Within optB88-vdW//rev-vdW-DF2, the reaction MoH* + H* → Mo* + H2* on Si-terminated Mo3Si(110) (remark: the same calculation in rev-vdW-DF2 missed its lab check; the saddle is only one stage's, and another may be higher; DFT didn't follow the whole path) is found to have an activation energy Ea (reference: reactants adsorbed separately) of 0.83 eV.
Within optB88-vdW//rev-vdW-DF2, the formation of Ni(TMEDA)Cl* and AlClI₃* from Ni(TMEDA)Cl₂* and AlI₃* over Al/Ni-terminated NiAl(110) (tmeda: tetramethylethylenediamine) (remark: the same calculation in rev-vdW-DF2 missed its lab check; the saddle is mainly another motion than the bond's breaking; further bonds break past the saddle; the top lies below the separated reactants or products) is found to have an activation energy Ea (reference: reactants adsorbed separately) of -0.07 eV.
Within r2SCAN+rVV10//rev-vdW-DF2, the reaction Ni(acac)* + H* → Ni* + Hacac* on Si-terminated NiSi2(111) (Hacac: acetylacetone (enol), acac: acetylacetonate) (remark: the same calculation in rev-vdW-DF2 missed its lab check; the barrier may be far too high, as the path may not begin at the reactant's lowest pose; only an estimate, as no saddle converged) is found to have an activation energy Ea (reference: reactants adsorbed separately) of 1.79 eV.
the reaction CH2CCHC* + O* → CHCCHC* + OH* on Rh(111) was studied in rev-vdW-DF2 (remark: this method missed its lab check), where its activation energy Ea (reference: reactants adsorbed separately) equals 1.54 eV.
Within RPBE//rev-vdW-DF2, the reaction Sc(acac)3* + H* → Sc(acac)2* + Hacac* on Al/Sc-terminated Al3Sc(111) (Hacac: acetylacetone (enol), acac: acetylacetonate) (remark: DFT didn't follow the whole path) is found to have an activation energy Ea (reference: reactants adsorbed separately) of 1.81 eV.
the elementary step CCHCHCHCHCC* + O* → CCCHCHCHCC* + OH* on Mo(110) was studied in r2SCAN+rVV10//rev-vdW-DF2 (remark: the same calculation in rev-vdW-DF2 missed its lab check), where its activation energy Ea (reference: reactants adsorbed separately) equals 2.10 eV.
the reaction MoO(NH2)Cl2* + H* → MoO(NH2)Cl* + HCl* on Mo/N-terminated β-Mo2N(001) was studied in RPBE//rev-vdW-DF2 (remark: the program warned about an electronic state; only an estimate, as no saddle converged), where its activation energy Ea (reference: reactants adsorbed separately) equals 2.51 eV.
Within r2SCAN+rVV10//rev-vdW-DF2, the reaction Cu(iPr-amd)* + H* → Cu* + HiPr-amd* on Cu(111) (HiPr-amd: N,N'-diisopropylacetamidine, iPr-amd: N,N'-diisopropylacetamidinate) (remark: the same calculation in rev-vdW-DF2 missed its lab check; the saddle is only one stage's, and another may be higher; DFT didn't follow the whole path) is found to have an activation energy Ea (reference: reactants adsorbed separately) of 0.88 eV.
the surface reaction AlH₃I* + TiI₃* → TiHI₃* + AlH₂I* on the Al-terminated γ-TiAl(110) surface was studied in optB88-vdW//rev-vdW-DF2 (remark: the same calculation in rev-vdW-DF2 missed its lab check; a bond is so stretched that an adsorbate may be little more than its pieces; the saddle is only one stage's, and another may be higher; DFT didn't follow the whole path), where its activation energy Ea (reference: reactants adsorbed separately) equals 0.25 eV.
Within r2SCAN+rVV10//rev-vdW-DF2, the elementary step WCl₆* + Zn* → WCl₅* + ZnCl* on W(110) (remark: the same calculation in rev-vdW-DF2 missed its lab check; only an estimate, as no saddle converged) is found to have an activation energy Ea (reference: reactants adsorbed separately) of 0.08 eV.
the reaction NH₃* + O* → NH₂* + OH* on Ru(0001) precovered with 11.8 O per nm² (surface cell area 1.02 nm²) was studied in RPBE//rev-vdW-DF2, where its activation energy Ea (reference: reactants adsorbed separately) equals 2.02 eV, its reverse activation energy relative to the separately adsorbed products equals 1.03 eV and its ΔETS relative to the clean surface (gas-phase reference for both) equals 1.64 eV.
adsorbed MoI₄ + adsorbed H → adsorbed MoI₃ + adsorbed HI on Si-terminated tetragonal MoSi₂(112) was studied in rev-vdW-DF2 (remark: this method missed its lab check; close to its periodic image, so may depend on the cell's size; further bonds break past the saddle), where its activation energy Ea (reference: reactants adsorbed separately) equals 1.68 eV.